{"compound": "NbW2ReSe8", "space_group": "P3m1, #156", "method": "r2SCAN meta-GGA", "computed band gap [eV]": 0.0}
{"compound": "wurtzite ZnSe", "space_group": "P63mc, #186", "system": "+1.5% biaxial strain in the (0001) plane", "method": "HSE06@PBE", "computed band gap [eV]": 2.3, "expt.": "unstrained ZnSe (wurtzite, P63mc): band gap 2.83 eV"}
{"compound": "CaMn2Sb2", "space_group": "P-3m1, #164", "system": "-0.8% biaxial strain in the (0001) plane", "method": "DFT (PBEsol)", "volume [Å³ per atom]": 24}
{"compound": "Cu2S", "space_group": "P43212, #96", "system": "+1% uniaxial strain along [110], other dimensions held", "method": "r2SCAN meta-GGA", "computed band gap [eV]": 0.8, "expt.": "unstrained Cu2S (γ): band gap 1.26 eV (80 K, indirect, converted from CdS, transmission and reflection)"}
{"compound": "GeSc2Te4", "space_group": "I-4m2", "method": "DFT (PBE)", "formation energy [eV per atom]": -0.8}
{"compound": "Cu2O", "space_group": "Pn-3m, #224", "method": "MACE-MPA-0 (machine-learned potential)", "remark": "without LO-TO splitting", "highest zone-center phonon frequency [cm⁻¹]": 595, "expt.": "highest zone-centre phonon 79 meV (Γ4- (Γ15-) mode)"}
{"compound": "LaRu2As2", "space_group": "I4/mmm, #139", "method": "DFT (PBEsol)", "resistivity times mean free path, ρλ (along c) [10⁻¹⁶ Ω m²]": 9.626}
{"compound": "2H-WSe2", "method": "HSE06@PBE", "computed band gap [eV]": 1.3, "expt.": "band gap 1.2 eV (n-type)"}
{"compound": "VNbC2", "space_group": "P-6, #174", "method": "DFT (PBEsol)", "remark": "doubtful: it includes the strain energy of another functional's geometry", "formation energy [eV per atom]": 0.0}
{"compound": "InSc2BN4", "space_group": "Cm, #8", "system": "-1.5% biaxial strain in the (010) plane", "method": "DFT (PBEsol)", "lattice constant a [Å]": 11.23, "lattice constant b [Å]": 3.509, "lattice constant c [Å]": 5.651, "density [g/cm³]": 4.610, "mean distance to the nearest neighbour [Å]": 1.826, "shortest distance from Sc to its first shell of neighbours [Å]": 2.018}
{"compound": "Li4MnCo3O8", "space_group": "R-3m, #166", "method": "optB88-vdW", "remark": "doubtful: the average over energy may be far from the value at the Fermi level itself, and can even change the other way", "spin polarisation near the Fermi level [%]": -76.83}
{"compound": "Nb2O5", "space_group": "Cmmm, #65", "system": "-0.8% uniaxial strain along [100]", "method": "HSE06@PBE", "computed band gap [eV]": 3.4, "expt.": "Nb2O5 (phase not stated): band gap 3.4 eV (n-type)"}
{"compound": "TiGeSi2O8", "space_group": "P3m1, #156", "method": "revTPSS", "hole mass (harmonic mean over directions) [m_e]": 1.886}
{"compound": "Al2B3N4P", "space_group": "Imm2, #44", "method": "DFT (PBE)", "mean electron effective mass [electron masses]": 0.52}
{"compound": "wurtzite MgTe", "method": "PET-MAD-S 1.6+D3(BJ) (machine-learned potential)", "shear modulus (Hill average) [GPa]": 12.39, "Young's modulus (Hill average) [GPa]": 33.33, "elastic constant C11 [GPa]": 53.34, "elastic constant C12 [GPa]": 28.83, "elastic constant C13 [GPa]": 24.62, "elastic constant C33 [GPa]": 60.24}
{"compound": "KBaMnO3", "space_group": "Cmce, #64", "method": "r2SCAN meta-GGA", "largest spin moment on one atom [μB]": 3.630}
{"compound": "normal spinel NiAl2O4", "method": "PET-OMat-S (machine-learned potential)", "lowest optical phonon at the zone centre (negative if imaginary) [cm⁻¹]": 188.2}
{"compound": "SbAsP2", "space_group": "P1", "system": "+6.75% shear strain between [010] and [100]", "method": "MACE-MPA-0+D3(BJ) (machine-learned potential)", "energy relative to the unstrained cell [meV/atom]": 15.78, "shear stress [GPa]": 3.444}
{"compound": "Pb6OTe5", "space_group": "C2/m, #12", "system": "+2.4% biaxial strain in the (001) plane", "method": "DFT (PBE)", "longest distance from O to its first shell of neighbours [Å]": 2.231, "strain normal to the (001) plane [%]": -1.253}
{"compound": "cubic KNbO3", "method": "DFT-LDA", "computed band gap [eV]": 1.6}
{"compound": "cubic BaZrO3", "space_group": "Pm-3m", "system": "at 8 GPa, started as R3m", "method": "rigid-ion Morse (force field)", "enthalpy relative to the Pm-3m structure [meV/atom]": 0.00}
{"compound": "KCl", "system": "-3.6% biaxial strain in the (001) plane, other dimensions held", "method": "DFT (PBE)", "remark": "doubtful", "energy relative to the unstrained cell [meV/atom]": 14.10}
{"compound": "Sr2HfMnO6", "space_group": "P4/mmm, #123", "method": "MACE-MPA-0 (machine-learned potential)", "remark": "not the ground state", "lowest optical phonon at the zone centre (negative if imaginary) [cm⁻¹]": -101.1}
{"compound": "HfNb3N4", "space_group": "R-3m, #166", "system": "at 2 GPa", "method": "DFT (PBEsol)", "density of states within about 0.2 eV of the Fermi level [states/eV per atom]": 0.392}